Computed values

With a mean-field microkinetic model on rev-vdW-DF2 (worse than guessing on published processes), we obtain for thermal ALD of Ni on Ni(111) from Ni(acac)2, then AlH3(N(CH3)3) (doses: 10 Pa for 2 s then 100 Pa for 10 s, with 5 s purges, acac: acetylacetonate) (remark: this model missed its lab check; may miss an oxide, with no Hubbard U; the model has no sink for the precursor's carbon, so any that stays limits growth; the cycles deposit an excess of the co-reactant's metal, with solid Al2O3 favoured; the co-reactant alone keeps depositing its own metal) a net Ni gain per ALD cycle at a substrate temperature of 100 °C of 0.00 atoms/nm² and a net Ni gain per ALD cycle at a substrate temperature of 200 °C of 0.073 atoms/nm².
Calculations on thermal ALD of NiSi on Ni/Si-terminated NiSi(010) (axes b < a < c) from Ni(EtCp)2, then SiH4 (doses: 10 Pa for 2 s then 100 Pa for 10 s, with 5 s purges) with a mean-field microkinetic model on optB88-vdW//rev-vdW-DF2 (worse than guessing on published processes) (remark: this model missed its lab check; growth from the precursor alone may be false; the model has no sink for the precursor's carbon, so any that stays limits growth; no growth of NiSi, with solid SiC favoured; that may be false, as this functional puts deposition too far uphill; not yet steady) yield a net Ni gain per ALD cycle at a substrate temperature of 300 °C of 0.063 atoms/nm² and a net Si gain per ALD cycle at a substrate temperature of 300 °C of 0.13 atoms/nm².